First-principles data

rock-salt zirconium(III) nitride
functional: r2SCANh
energy of formation: -1.9 eV per atom
experiment: formation enthalpy = -87 kcal/mol (298 K)

Au2AsP2 (C2/m)
functional: DFT (r2SCAN)
shear modulus: 34 GPa
Young's modulus: 90 GPa

Ir2ZrSi (Cmcm)
functional: DFT (r2SCAN)
calculated band gap: 0.0 eV

(001) CaSb2F8 surface (C2/m)
functional: r2SCAN+rVV10
surface energy: 0.2 J/m²

In2AlAs3 (I-4m2)
functional: the study of doping limits (r2SCAN+rVV10, against HSE06's band edges)
n-type doping limit below the conduction-band bottom: -0.67 eV
p-type doping limit above the valence-band top: -0.44 eV

Fe3Zn2 (I4/mmm)
functional: DFT (r2SCAN)
volume: 13 Å³ per atom

ordered InAs0.25P0.75 (I-42m)
functional: hybrid DFT (HSE06)
net moment: 0.0 μB per atom

CdInSbTe (R3m), temperature: 300
functional: Boltzmann equation in PET-MAD, on a structure that the potential relaxed and DFT didn't
share of the lattice thermal conductivity that is tunnelling between modes at 300 K by the Boltzmann equation in a learned potential: 1.04 %
share of the heat-carrying phonons' scattering that is by four-phonon collisions at 300 K by the Boltzmann equation in a learned potential: 20.9 %
free path beyond which half of the heat is carried at 300 K by the Boltzmann equation in a learned potential: 138.3 nm
lattice thermal conductivity along a at 300 K by the Boltzmann equation in a learned potential: 6.05 W/(m K)
lattice thermal conductivity along b at 300 K by the Boltzmann equation in a learned potential: 6.05 W/(m K)
lattice thermal conductivity along c at 300 K by the Boltzmann equation in a learned potential: 5.67 W/(m K)